| crystal | space group | system | theory | energy of adsorption of oxygen from D4-corrected HSE06 [eV] | energy of adsorption of nitrogen from D4-corrected HSE06 [eV] | ΔE_N* − ΔE_O* at the HSE06-D4 level [eV] |
|---|---|---|---|---|---|---|
| tetragonal Cr3B2 | P4/mbm, No. 127 | (201) surface | the study of adsorption in HSE06+D4 (starting from r²SCAN's structures) | -1.80 | -1.60 | 0.20 |